Computed values

When the (100) face of tetragonal GaLiOSm2 (P4/mmm) is calculated with r²SCAN+rVV10, the surface energy is 1.29 J/m2.
We ran r²SCAN+rVV10 on the (20-1) face of monoclinic As2SSe2 (C2/m) and found that its surface energy is 0.31 J/m2.